* body-centered cubic Mo(211) with one adsorbed Al atom in each surface cell, 146 Å² surface cell: r2SCAN meta-GGA d(Mo–Al), mean over bonds between added atoms and substrate 2.85 Å